DFT results

tetragonal Hf2CaBaO6 (No. 123); PBE (remark: doubtful); hole mass (harmonic mean over directions) 1.225 m_e
tetragonal TiSnPb2O6 (No. 123); PBE+rVV10L+U (remark: doubtful); hole mass (harmonic mean over directions) 0.531 m_e
tetragonal ZrHfSi2Se8 (No. 119); PBE; hole mass (harmonic mean over directions) 0.898 m_e
Na3OCl (Pm-3m), +1% biaxial strain in the (111) plane; PBEsol; hole mass (harmonic mean over directions) 1.826 m_e; energy relative to the unstrained cell 0.643 meV/atom; mean in-plane stress, positive in tension 0.664 GPa
21R-silicon carbide, biaxial ε_∥ = +0.8%, (0001) plane; GFN1-xTB (tight binding); hole mass (harmonic mean over directions) 0.921 m_e; vs lab value: unstrained SiC (phase not stated): hole mass 1 m_e (mean value)
monoclinic Al8P3As5 (No. 8), ordered, space group Cm, 46% unlike pairs; PBE; hole mass (harmonic mean over directions) 0.269 m_e
monoclinic Mo3WS6Se2 (No. 8), P = 6 GPa; PBE; hole mass (harmonic mean over directions) 0.621 m_e
NiAs-type barium monoxide, uniaxial strain ∥ [1-100]: -0.8%; PBEsol (remark: doubtful); hole mass (harmonic mean over directions) 0.911 m_e